{"compound": "(001) rock-salt PbTe surface", "system": "9.7 Å slab", "method": "DFT (PBEsol)", "average nearest-neighbor distance [Å]": 3.124, "extent of the slab's atomic coordinates along the surface normal [Å]": 6.348, "shortest interatomic contact [Å]": 3.073}
{"compound": "(001) Sc₂InN₃ surface", "space_group": "Immm", "system": "19.4 Å slab", "method": "DFT (PBE)", "average nearest-neighbor distance [Å]": 2.200, "extent of the slab's atomic coordinates along the surface normal [Å]": 17.82, "shortest interatomic contact [Å]": 2.127}
{"compound": "Nb", "space_group": "Im-3m", "system": "(110) surface, 18.7 Å film", "method": "DFT (PBE)", "average nearest-neighbor distance [Å]": 2.817, "extent of the slab's atomic coordinates along the surface normal [Å]": 16.15, "shortest interatomic contact [Å]": 2.776}
{"compound": "(001) B1 MgSe surface", "system": "5.4 Å slab", "method": "r2SCAN meta-GGA", "average nearest-neighbor distance [Å]": 2.631, "extent of the slab's atomic coordinates along the surface normal [Å]": 3.013, "shortest interatomic contact [Å]": 2.631}
{"compound": "InAlGaAs3", "space_group": "C2221", "system": "(110) surface, 16.5 Å film", "method": "DFT (PBEsol)", "average nearest-neighbor distance [Å]": 2.517, "extent of the slab's atomic coordinates along the surface normal [Å]": 15.48, "shortest interatomic contact [Å]": 2.443}
{"compound": "L12 Pd3Sn", "space_group": "Pm-3m", "system": "(111) surface, 11.5 Å film", "method": "r2SCAN meta-GGA", "average nearest-neighbor distance [Å]": 2.804, "extent of the slab's atomic coordinates along the surface normal [Å]": 9.256, "shortest interatomic contact [Å]": 2.787}
{"compound": "(110) WCrN₂ surface", "space_group": "I4mm", "system": "3.9 Å slab", "method": "DFT (PBE)", "remark": "doubtful", "average nearest-neighbor distance [Å]": 1.897, "extent of the slab's atomic coordinates along the surface normal [Å]": 2.170, "shortest interatomic contact [Å]": 1.807}
{"compound": "(0001) hexagonal TaSi₂ surface", "system": "11.0 Å slab", "method": "DFT (PBE)", "average nearest-neighbor distance [Å]": 2.598, "extent of the slab's atomic coordinates along the surface normal [Å]": 9.009, "shortest interatomic contact [Å]": 2.541}
{"compound": "Sb2Se2Te", "space_group": "R3m", "system": "sheet, 3 layers", "method": "PBE+D3(BJ)", "average nearest-neighbor distance [Å]": 2.904, "height difference Δz between the highest and lowest atoms [Å]": 26.14, "mean layer spacing [Å]": 9.597}
{"compound": "RuIrSi2", "system": "(110) film, about 15 Å thick, with Co for the outermost Ru", "method": "DFT (PBEsol)", "average nearest-neighbor distance [Å]": 2.439, "height difference Δz between the highest and lowest atoms [Å]": 12.68, "first-neighbor distance from a substitutional site to the film's host atoms [Å]": 2.252}
{"compound": "(010) ordered Ta₀.₅Nb₀.₅N surface", "space_group": "Imm2", "system": "8.6 Å slab", "method": "DFT-LDA", "average nearest-neighbor distance [Å]": 2.094, "extent of the slab's atomic coordinates along the surface normal [Å]": 7.022, "shortest interatomic contact [Å]": 1.964}
{"compound": "(101̄0) Re₂N surface", "space_group": "P6₃/mmc", "system": "9.8 Å slab", "method": "DFT (PBEsol)", "average nearest-neighbor distance [Å]": 2.126, "extent of the slab's atomic coordinates along the surface normal [Å]": 7.996, "shortest interatomic contact [Å]": 2.098}
{"compound": "InGaPSb", "space_group": "P3m1", "system": "(11-20) surface, 6.4 Å film", "method": "DFT (PBE)", "average nearest-neighbor distance [Å]": 2.524, "extent of the slab's atomic coordinates along the surface normal [Å]": 5.195, "shortest interatomic contact [Å]": 2.374}
{"compound": "greenockite (CdS)", "system": "(101̄0) face, 14.6 Å slab", "method": "DFT (PBE)", "average nearest-neighbor distance [Å]": 2.515, "extent of the slab's atomic coordinates along the surface normal [Å]": 12.48, "shortest interatomic contact [Å]": 2.429}
{"compound": "(101̄0) wurtzite InN surface", "system": "12.3 Å slab", "method": "r2SCAN meta-GGA", "average nearest-neighbor distance [Å]": 2.115, "extent of the slab's atomic coordinates along the surface normal [Å]": 10.25, "shortest interatomic contact [Å]": 2.044}
{"compound": "In", "system": "(0001) film, about 14 Å thick, with Ge for the outermost In", "method": "DFT (PBE)", "remark": "doubtful", "average nearest-neighbor distance [Å]": 3.030, "height difference Δz between the highest and lowest atoms [Å]": 9.670, "first-neighbor distance from a substitutional site to the film's host atoms [Å]": 2.976}
{"compound": "(010) Bi₃SbS₃Te₃ surface", "space_group": "Cm", "system": "4.2 Å slab", "method": "DFT (PBEsol)", "average nearest-neighbor distance [Å]": 2.602, "shortest interatomic contact [Å]": 2.424}
{"compound": "(101̄0) Ti₃CN₂ surface", "space_group": "P3̄m1", "system": "10.5 Å slab", "method": "DFT (PBE)", "average nearest-neighbor distance [Å]": 2.021, "extent of the slab's atomic coordinates along the surface normal [Å]": 9.221, "shortest interatomic contact [Å]": 1.893}
{"compound": "θ-Al2Cu", "space_group": "I4/mcm", "system": "(101) surface, 5.7 Å film", "method": "DFT (PBE)", "average nearest-neighbor distance [Å]": 2.494, "extent of the slab's atomic coordinates along the surface normal [Å]": 4.271, "shortest interatomic contact [Å]": 2.435}
{"compound": "(112̄0) GaAl₂As₃ surface", "space_group": "P3m1", "system": "10.0 Å slab", "method": "DFT (PBEsol)", "average nearest-neighbor distance [Å]": 2.438, "extent of the slab's atomic coordinates along the surface normal [Å]": 8.482, "shortest interatomic contact [Å]": 2.418}
{"compound": "(010) ordered W₀.₅Mo₀.₅Si₂ surface", "space_group": "Cmmm", "system": "15.7 Å slab", "method": "DFT (PBE)", "average nearest-neighbor distance [Å]": 2.575, "extent of the slab's atomic coordinates along the surface normal [Å]": 14.25, "shortest interatomic contact [Å]": 2.519}
{"compound": "(111) L12 Ni₃Fe surface", "space_group": "Pm3̄m", "system": "8.1 Å slab", "method": "DFT (PBEsol)", "average nearest-neighbor distance [Å]": 2.413, "extent of the slab's atomic coordinates along the surface normal [Å]": 5.974, "shortest interatomic contact [Å]": 2.391}
{"compound": "(010) SnPbSTe surface", "space_group": "Cm", "system": "6.6 Å slab", "method": "DFT (PBE)", "average nearest-neighbor distance [Å]": 2.736, "extent of the slab's atomic coordinates along the surface normal [Å]": 4.602, "shortest interatomic contact [Å]": 2.546}
{"compound": "(010) ordered YSc₁.₅Al₀.₅N₃ surface", "space_group": "C2/m", "system": "14.6 Å slab", "method": "DFT (PBE)", "average nearest-neighbor distance [Å]": 2.167, "extent of the slab's atomic coordinates along the surface normal [Å]": 12.99, "shortest interatomic contact [Å]": 1.998}
{"compound": "(111) Ni₃In surface", "space_group": "Pm3̄m", "system": "4.3 Å slab", "method": "DFT (PBE)", "average nearest-neighbor distance [Å]": 2.490, "extent of the slab's atomic coordinates along the surface normal [Å]": 2.897, "shortest interatomic contact [Å]": 2.420}
{"compound": "(010) CdAs surface", "space_group": "Pbca", "system": "11.7 Å slab", "method": "DFT (PBEsol)", "average nearest-neighbor distance [Å]": 2.547, "extent of the slab's atomic coordinates along the surface normal [Å]": 9.477, "shortest interatomic contact [Å]": 2.453}
{"compound": "2H graphite (C)", "system": "sheet, layer count 5", "method": "rev-vdW-DF2", "average nearest-neighbor distance [Å]": 1.423, "height difference Δz between the highest and lowest atoms [Å]": 13.27, "mean layer spacing [Å]": 3.318}
{"compound": "rutile WO2", "space_group": "P42/mnm", "system": "(100) surface, 12.3 Å film", "method": "DFT-LDA", "average nearest-neighbor distance [Å]": 1.930, "extent of the slab's atomic coordinates along the surface normal [Å]": 12.45, "shortest interatomic contact [Å]": 1.868}
{"compound": "HfTi2N3", "space_group": "I4/mmm", "system": "(110) surface, 6.5 Å film", "method": "DFT (PBEsol)", "average nearest-neighbor distance [Å]": 2.064, "extent of the slab's atomic coordinates along the surface normal [Å]": 4.537, "shortest interatomic contact [Å]": 1.980}
{"compound": "(010) Fe₃NiSi₂ surface", "space_group": "Amm2", "system": "5.8 Å slab", "method": "DFT (PBEsol)", "average nearest-neighbor distance [Å]": 2.331, "extent of the slab's atomic coordinates along the surface normal [Å]": 4.147, "shortest interatomic contact [Å]": 2.249}
{"compound": "(110) FeNiB surface", "space_group": "Fmmm", "system": "5.3 Å slab", "method": "DFT (PBEsol)", "average nearest-neighbor distance [Å]": 2.039, "extent of the slab's atomic coordinates along the surface normal [Å]": 4.640, "shortest interatomic contact [Å]": 1.971}
{"compound": "(112̄0) LiCuClBr surface", "space_group": "P3m1", "system": "5.8 Å slab", "method": "DFT (PBEsol)", "average nearest-neighbor distance [Å]": 2.302, "extent of the slab's atomic coordinates along the surface normal [Å]": 4.307, "shortest interatomic contact [Å]": 2.214}